Calculated properties

1. Pd7CuAs2 (I4/mmm): AM05 density of electronic states g(E) within roughly 0.4 eV on either side of the Fermi level 0.490 states/eV per atom
2. tetragonal Ir4InSe8 (I-4m2), substitutional Rh on the Ir site (Rh_{Ir}), sublattice concentration 1/8: r2SCAN+SOC density of electronic states g(E) within roughly 0.4 eV on either side of the Fermi level 0.417 states/eV per atom
3. cubic ordered NbW0.5Mo0.5 (F-43m), neutral Nb vacancy (V_{Nb}) (next to 4 Mo and 4 Nb), simulation box of 32 atoms: r²SCAN density of electronic states g(E) within roughly 0.4 eV on either side of the Fermi level 0.716 states/eV per atom
4. Ag5Al7 (Pm): HISS density of electronic states g(E) within roughly 0.4 eV on either side of the Fermi level 0.266 states/eV per atom
5. orthorhombic IrCoNi4Al6 (Fmm2), substitutional Si on the Al site (Si_{Al}) (next to 6 Al, 2 Co, 2 Ir and 4 Ni), sublattice concentration 1/12: r²SCAN density of electronic states g(E) within roughly 0.4 eV on either side of the Fermi level 0.467 states/eV per atom
6. orthorhombic UFeSi (Pnma): HISS density of electronic states g(E) within roughly 0.4 eV on either side of the Fermi level 0.186 states/eV per atom
7. orthorhombic La3Ga3Al8 (Immm): r²SCAN density of electronic states g(E) within roughly 0.4 eV on either side of the Fermi level 0.318 states/eV per atom
8. trigonal Y3IrNi2Al3 (P31m), neutral Ni antisite on the Y site (Ni_{Y}), simulation box of 27 atoms: HSE06 density of electronic states g(E) within roughly 0.4 eV on either side of the Fermi level 0.481 states/eV per atom
9. orthorhombic Sc4Sb3Te (Cmmm): HSE06 density of electronic states g(E) within roughly 0.4 eV on either side of the Fermi level 0.263 states/eV per atom
10. hexagonal ZrO (P-62m), P substituting for O, 1 in 18: BEEF-vdW density of electronic states g(E) within roughly 0.4 eV on either side of the Fermi level 0.111 states/eV per atom
11. monoclinic Pb6S5 (C2/m): PBEsol density of electronic states g(E) within roughly 0.4 eV on either side of the Fermi level 0.194 states/eV per atom
12. tetragonal ordered Hf0.2Ti0.8C (I4/m), substitutional Ta on the Ti site (Ta_{Ti}), sublattice concentration 1/12: HSE06 density of electronic states g(E) within roughly 0.4 eV on either side of the Fermi level 0.118 states/eV per atom